First-principles data

* silanol-terminated SiO2 (α-cristobalite, (101) face) with 4.9 single ≡Si–OH sites per nm², Hf atom (in C2H5Cl2HfO2; bonded to 2 O and 2 Cl, and to 2 O of the surface) of the adsorbed product of the step O-HfCl3* + glycol → O-HfCl2(OCH2CH2OH)* + HCl (earlier: HfCl4 binds at O-H and loses Cl as HCl), coverage 0.61 per nm²: r2SCAN ΔSCF on r2SCAN+rVV10 geometries (remark: its lab check passed, but had no case like this; its calibration, in a metal, may not carry over; the product may have lower forms; less sure for a transition metal in a compound) core-level Hf 4f7/2 binding energy (from the vacuum level of the adsorbate-free surface, calibrated to one measured line) 22.94 eV
* a-InGaZnO4 obtained at a quenching rate of 3 K ps⁻¹, Ga atom (bonded to 4 O; 2.76 Å from the defect) at an O vacancy holding two H (charge 0; as two H on metals; the missing O was bonded to 1 In, 1 Ga and 1 Zn; nearest metals Zn at 2.1 Å, In at 2.1 Å, Zn at 2.7 Å, Ga at 3.0 Å and Ga at 3.1 Å): r2SCAN (remark: not checked against measurements; a learned potential made the glass; with the core hole its sign may differ) initial-state Ga 1s binding-energy shift (relative to its element's mean in the defect-free film) 0.27 eV, initial-state Ga 1s binding-energy shift (relative to the same atom without the defect) 0.00 eV